Calculations on a sheet of Ta2CSeTe (two layers, parallel, Te over Ta) with r²SCAN+rVV10 yield an electronic density of states near the Fermi level (within about 0.2 eV) of 0.176 states/eV per atom.
With r²SCAN+rVV10, we obtain for a 2D sheet of NbTaCSe2 (remark: doubtful) an electronic density of states near the Fermi level (within about 0.2 eV) of 0.226 states/eV per atom.
With rVV10, we obtain for a sheet of Mn2SSe2 (two layers, parallel, Se over S) an electronic density of states near the Fermi level (within about 0.2 eV) of 0.509 states/eV per atom, a spin polarization near the Fermi level of 25.58 %, a largest atomic spin magnetic moment of 3.713 μ_B and an interlayer binding energy of the bilayer of 0.464 J/m2.
Calculations on a sheet of Mn2Ga2Se5 (two layers, turned 180°, Se over a deeper Se) with rVV10 yield an electronic density of states near the Fermi level (within about 0.2 eV) of 0.281 states/eV per atom, a largest atomic spin magnetic moment of 4.262 μ_B and an interlayer binding energy of the bilayer of 0.345 J/m2.
Calculations on a 2D sheet of nickel gallium telluride (Ni3GaTe2) (bilayer, 0° twist, Te atop Te) with rMS-RPBEl yield an electronic density of states near the Fermi level (within about 0.2 eV) of 0.586 states/eV per atom.
Calculations on a 2D sheet of InSb2Te4 (double layer, interlayer rotation 180°, Te over a subsurface Te site) with rev-vdW-DF2 (remark: doubtful) yield an electronic density of states near the Fermi level (within about 0.2 eV) of 0.501 states/eV per atom.
With hybrid DFT (HSE06), we obtain for a 2D sheet of MnSeTe (parallel-stacked bilayer, Se on top of Te) an electronic density of states near the Fermi level (within about 0.2 eV) of 0.332 states/eV per atom, a spin polarization near the Fermi level of 72.92 % and a largest atomic spin magnetic moment of 3.863 μ_B.
Calculations on a 2D sheet of tantalum(IV) sulfide (TaS2) (bilayer, 0° twist, S atop S) with rev-vdW-DF2 yield an electronic density of states near the Fermi level (within about 0.2 eV) of 0.799 states/eV per atom and an interlayer binding energy of the bilayer of 0.251 J/m2.
With DFT (LDA), we obtain for a 2D sheet of tantalum diselenide (TaSe2) an electronic density of states near the Fermi level (within about 0.2 eV) of 0.611 states/eV per atom.
With vdW-DF2, we obtain for a sheet of NiTe (two layers, parallel, Te over Ni) an electronic density of states near the Fermi level (within about 0.2 eV) of 0.990 states/eV per atom and an interlayer binding energy of the bilayer of 0.393 J/m2.
Calculations on a sheet of InSb2Se (two layers, turned 180°, Sb over Se) with DFT (LDA) yield an electronic density of states near the Fermi level (within about 0.2 eV) of 0.417 states/eV per atom.